Simulation summary

| Crystal | Symmetry | System | Functional | Result |
|---|---|---|---|---|
| InSbSe | #6 | antimony vacancy (V_Sb), at (0.2, 0, 0.39), Wyckoff 1a | HSE06 hybrid DFT | (+/0) CTL above the VBM 0.05 eV; (+/0) CTL below the CBM 1.31 eV; (0/−) CTL above the VBM 0.68 eV; (0/−) CTL below the CBM 0.67 eV |
| CsCl-type LaHg | #221 | (111) surface, terminated by half a layer of Hg, with La beneath | r2SCAN meta-GGA | vertical relaxation of surface mercury (negative towards the centre of the slab) -0.36 Å |
| rock-salt mercuric telluride | #225 | (110) surface, HgTe-terminated, with HgTe beneath | r²SCAN+rVV10 | surface energy 0.55 J m⁻² |
| NiAs-type aluminum arsenide | - | (10-10) surface, terminated by half a layer of Al, with As beneath | r2SCAN meta-GGA | mean of the two principal surface stresses (tension positive) -1.7 N/m |